DFT results

[WC] AgCu2LiCl4 in I-4 (remark: doubtful: it includes the strain energy of another functional's geometry): energy of mixing from LiAg3Cl4 and LiCu3Cl4 in the I-42m structure = 3.476 meV/atom